DFT results

Formula	Space group	System	Theory	Remark	Result
BiSSbTe2	#160	-	DFT (LDA)	-	me* 0.36 m₀
gallium aluminum antimonide GaAl2Sb3	#44	-	DFT-PBEsol	-	atomic volume 29.1 Å3/atom
AsGa2Sb	#160	(11-20) facet, 4.2 Å film	DFT-PBEsol	-	surface energy γ 0.47 J/m^2
AlGaIn2Se3Te	#8	-	DFT (LDA)	doubtful: it includes the strain energy of another functional's geometry	energy of mixing ΔE_mix (reference states: In3GaTeSe3 and Al3GaTeSe3, both in space group Cm) 10.35 meV atom⁻¹
PtSe2	-	In substituting for Pt in a sheet, 8.33% In	DFT-HSE06	-	theoretical maximum gap around the Fermi energy 1.602 eV; theoretical electronic gap between occupied and empty levels 0.203 eV; total spin magnetic moment of the cell 1 Bohr magnetons; maximum spin magnetic moment on a single atom 0.041 Bohr magnetons
PtSi	-	(100) film, about 11 Å thick	DFT-PBE	-	density of states N(E) averaged over approximately EF ± 0.2 eV 0.276 states/eV per atom
PdCd3	Pm-3m	(111) surface, 9.6 Å film	DFT-PBEsol	-	mean NN distance 2.829 Å; slab thickness between the outermost nuclei 7.598 Å; separation of the closest pair of atoms 2.771 Å
AsO8PY2	#119	-	DFT-PBE	doubtful: it includes the strain energy of another functional's geometry	energy of mixing ΔE_mix (reference states: YAsO4 and YPO4, both in space group I41/amd) 5.53 meV atom⁻¹
silver copper sulfide (AgCuS)	#63	(010) facet, 10.3 Å film	LAK	doubtful: it includes the strain energy of another functional's geometry	surface energy γ 0.38 J/m^2
GaAlSe3	R3c	-	DFT-PBE	-	enthalpy of formation -0.59 eV/atom
La2Pd4CdPb intermetallic	#164	(10-10) facet, 8.1 Å film	DFT-PBEsol	-	theoretical bandgap 0.00 eV
GeSiN2O	P21	-	HSE06@PBE	-	theoretical Eg (direct) 5.416 eV